First-principles data

Within vdW-DF3-opt2, Al2W2S5O3 [No. 44] (remark: doubtful: the cell and its end members may not have kept one structure) is found to have a ΔH_mix relative to WAlO4 (Cmmm) and WAlS4 (Cmmm) of 58.35 meV per atom.